monoclinic tantalum titanium vanadium carbide (Ta₂TiVC₄) in P2/m, monoclinic, +1% biaxial strain in the (001) plane
functional: LDA (VWN)
density of states within about 0.2 eV of the Fermi level: 0.410 states/eV per atom